Calculated properties

GaVO4 (gallium vanadate) (C2/m), Si-for-vanadium substitution (Si_V)
functional: HSE06 hybrid DFT
(0/-) charge transition level above the VBM: 1.27 eV
(0/-) charge transition level below the CBM: 2.44 eV

SrY2O4 (strontium yttrium oxide) (Cmcm), missing Sr atom (V_Sr), in the growth that favours it most
functional: r2SCAN with HSE06 band edges
remark: further charges may be stable
defect formation energy at mid-gap: 1.52 eV

Rb2CrO4 (rubidium chromate) (Pnma), (1 0 0)-oriented surface, Rb-terminated, with 2 O, O, Cr and O beneath
functional: r2SCAN meta-GGA
filled surface-state level above Ev: 0.69 eV
isotropic part of the surface stress tensor (positive for tension): 0.2 N/m

C6H12N2O6P2Zn2 (0 1 1) surface (P2_1/c), terminated by a half layer of C, with ONH3 beneath
functional: r2SCAN+rVV10
γ_surf: 0.66 J m-2

zinc-blende gallium arsenide, migration of the Mg interstitial, 2+ charge state
functional: RPA+ on r2SCAN's orbitals
activation energy for 3D migration: 0.86 eV

MgTa2O6 (magnesium tantalate) (P4_2/mnm), (1 0 1)-oriented surface, O-terminated, with a half layer of Mg and O beneath, from the bulk band edges
functional: r2SCAN meta-GGA
conduction band minimum below the vacuum level: 3.45 eV

Ca6SnO8 (Fm-3m), Ca on Sn's site, in the growth that favours it most
functional: r2SCAN with HSE06 band edges
remark: further charges may be stable
defect formation energy at mid-gap: 1.86 eV

KCrV2O7 (P2/c), (11-2) surface, ending in half a plane of O over half a plane of O and O, from the bulk band edges
functional: HSE06 hybrid DFT
conduction band minimum below the vacuum level: 4.64 eV

VSe5 (Cmcm)
functional: r2SCAN+rVV10
total magnetic moment per atom: 0.00 μB per atom

BaSbO2Cl (Cmcm), F-for-O substitution (F_O)
functional: r2SCAN with HSE06 band edges
remark: further charges may be stable
no-phonon line energy for hole trapping by the defect in charge state -1: 2.58 eV
reorganization energy for hole capture by the q = -1 defect: 1.56 eV
photoluminescence peak energy for radiative recombination of a valence-band hole with the defect in charge state -1: 1.02 eV
spectral width of the emission at room temperature (h⁺ capture, initial q = -1): 0.70 eV

Sr3Ag4Sb4 (0 0 1) surface (Immm), terminated by a half layer of SrSb2, with Sr beneath
functional: r2SCAN+rVV10
WF: 4.55 eV

Rb3NpO4(OH)2·H2O (0 1 1) surface (P2_1/c), RbO-terminated, with a half layer of H and H beneath
functional: r2SCAN meta-GGA
filled surface-state level above Ev: 0.16 eV
isotropic part of the surface stress tensor (positive for tension): 0.1 N/m

Ca2Pt3O8 (R-3m), interstitial H (H_i), in equilibrium with the phases into which the crystal would decompose
functional: r2SCAN with HSE06 band edges
remark: further charges may be stable
defect formation energy of the +1 charge state for EF at the valence band edge: 0.00 eV
defect formation energy of the -1 charge state for EF at the valence band edge: 3.09 eV

orthorhombic dinickel germanide (1 0 0) surface, Ni-terminated, with Ni and Ge beneath
functional: r2SCAN meta-GGA
γ_surf: 1.37 J m-2

monoclinic calcium gallate, Mg-for-Ga substitution (Mg_Ga), site 4e at 0.24 0.06 0.37, in the growth that favours it most
functional: r2SCAN with HSE06 band edges
defect formation energy of the +2 charge state for EF at the valence band edge: 1.07 eV
defect formation energy of the +1 charge state for EF at the valence band edge: 1.90 eV
defect formation energy of the 0 charge state for EF at the valence band edge: 2.83 eV
defect formation energy of the -1 charge state for EF at the valence band edge: 3.95 eV

Ba3Hf2O7 (I4/mmm), (001) surface, ending in O over Ba
functional: r2SCAN meta-GGA
γ_surf: 0.57 J m-2

HfRh4Zn3 (1 0 1) surface (P4/mmm), terminated by a half layer of Rh, with HfZn beneath
functional: r2SCAN meta-GGA
WF: 4.08 eV

BaGe7P12 (R-3), (02-21) surface, ending in half a plane of Ge over P, from the bulk band edges
functional: HSE06 hybrid DFT
VBM depth below vacuum: 5.17 eV

inverse spinel Zn2SnO4 (Imma), Zn on Sn's site
functional: r2SCAN with HSE06 band edges
remark: further charges may be stable
(+/-) charge transition level above the VBM: 0.10 eV
(+/-) charge transition level below the CBM: 2.71 eV
(-/2-) charge transition level above the VBM: 1.61 eV
(-/2-) charge transition level below the CBM: 1.20 eV

Tl3Cu3Ta2S8 (C2), Ti-for-Ta substitution (Ti_Ta)
functional: r2SCAN+rVV10 with HSE06 band edges
remark: further charges may be stable
unpaired-spin count for q = 0: 1
unpaired-spin count for q = -1: 0.00

KMo2O2Cl7 (0 0 1) surface (C2/c), Cl-terminated, with Cl beneath, from the bulk band edges
functional: r2SCAN+U+rVV10
conduction band minimum below the vacuum level: 5.14 eV

α-quartz SiO2 (P3221), B on Si's site next to interstitial Cu
functional: HSE06 hybrid DFT
binding energy ((B_Si-Cu_i)^{+} formed from B_Si^{0} + Cu_i^{+}, energy released on pairing): 2.36 eV
binding energy ((B_Si-Cu_i)^{0} formed from B_Si^{-} + Cu_i^{+}, energy released on pairing): 1.56 eV

C4H2Cl2N4O2 (C2/c), F on O's site, site 8f at 0.02 0.16 0.08
functional: r2SCAN+rVV10 with HSE06 band edges
no-phonon line energy for hole trapping by the defect in charge state -1: 2.18 eV
reorganization energy for hole capture by the q = -1 defect: 0.76 eV
average phonon energy for hole capture in charge state -1: 80 meV
classical energy barrier for hole capture by multiphonon emission at charge -1: 0.67 eV
photoluminescence peak energy for radiative recombination of a valence-band hole with the defect in charge state -1: 1.43 eV
spectral width of the emission at room temperature (h⁺ capture, initial q = -1): 0.61 eV

BaNd2PtO5 (P4/mbm), (101) surface, ending in Nd over 2 O, from the bulk band edges
functional: HSE06 hybrid DFT
remark: 4f levels left out
VBM depth below vacuum: 4.78 eV

UFeGa5 (1 1 2) surface (P4/mmm), terminated by 2 Ga, with UFeGa beneath
functional: r2SCAN meta-GGA
γ_surf: 1.54 J m-2

Y4C7 (P21/c), N on C's site, site 2a at 0 0 0
functional: r2SCAN with HSE06 band edges
remark: Its formation energy is below zero at every Fermi level, so either the crystal takes up this defect in bulk, or a competing phase that would limit it isn't listed
(+/0) charge transition level above the VBM: 0.30 eV
(+/0) charge transition level below the CBM: 0.00 eV

double perovskite Ba2YSbO6 (Fm-3m), F-for-O substitution (F_O), in the growth that favours it most
functional: r2SCAN with HSE06 band edges
defect formation energy at mid-gap: 0.87 eV

Pt(Se1−xSx)2 (x = 0.1145) (P-3m1), random solid solution
functional: HSE06 hybrid DFT
Ec(k ≈ (0.28, 0.33, 0.05)) − E_VBM: 0.39 eV
Ec(k ≈ (0.11, 0.17, 0.45)) − E_VBM: 0.47 eV

wurtzite GaN (P63mc), As on N's site next to F on N's site
functional: HSE06 hybrid DFT
remark: shallow levels aren't counted
q_max (most positive stable charge): 2 e
lowest stable charge state: 0 e

YZn3 (Pnma), (101) surface, ending in YZn over Zn
functional: r2SCAN meta-GGA
γ_surf: 1.42 J m-2

YAgSn2Se4 (P2/m), (100) surface, ending in half a plane of YSn over 2 Se
functional: r2SCAN+rVV10
isotropic part of the surface stress tensor (positive for tension): -0.2 N/m

ZnAl2S4 (zinc thioaluminate) (Fd-3m), In-for-Zn substitution (In_Zn)
functional: r2SCAN with HSE06 band edges
(+/-) charge transition level above the VBM: 3.05 eV
(+/-) charge transition level below the CBM: 0.38 eV